Simulation summary

## CsNdZnTe$_{3}$ (space group Cmcm, #63)
HSE06 results
remark: 4f levels left out
calculated min. direct gap: 2.05 eV

## ZnScGaO$_{4}$ (space group P2/m, #10)
r2SCAN results
high-frequency dielectric constant: 4.01
lowest Γ-point optical vibrational wavenumber: 106 cm⁻¹
highest Γ-point phonon frequency including LO–TO splitting: 714 cm⁻¹
average frequency ω$_{avg}$ of the polar lattice vibrations: 229 cm⁻¹

## Bi$_{8}$S$_{3}$ (space group R-3m, #166)
r2SCAN results
formation energy: -0.16 eV atom⁻¹

## rock-salt TiC (space group Fm-3m, #225), (100) surface plane
r2SCAN results
surface energy σ: 1.78 J m-2
observed: TiC (Fm-3m): mean surface energy = 1.19 J/m² (face)

## Ag2CdSiTeS3 (space group Cm)
HSE06 results
calculated band gap: 1.54 eV

## La$_{4}$Bi$_{2}$O$_{9}$ (space group P1, #1)
HSE06 results
formation energy: -2.68 eV atom⁻¹

## CuBC$_{4}$N$_{4}$ (space group P-43m, #215)
HSE06 results
net magnetic moment μ: 0.00 μB per atom

## Cu$_{5}$S$_{4}$ (space group I-42m, #121)
r²SCAN+rVV10 results
formation energy: -0.27 eV atom⁻¹

## Al5Sb3Te3 (space group Pmm2)
r²SCAN+rVV10, from the elastic constants results
longitudinal sound velocity v$_{l}$ (polycrystalline average): 4.07 km/s
transverse elastic wave velocity v$_{t}$ of the polycrystalline material: 2.31 km/s
elastic Debye temperature: 241 K

## CuZr$_{4}$S$_{8}$ (space group F-43m, #216), (311) surface plane
r2SCAN results
surface energy σ: 0.67 J m-2

## antiperovskite Ti$_{3}$TlC
r2SCAN results
G: 81 GPa
Young's modulus: 208 GPa

## Ti$_{5}$Tc$_{3}$ (space group P4/mmm, #123)
r2SCAN results
G: 64 GPa
Young's modulus: 170 GPa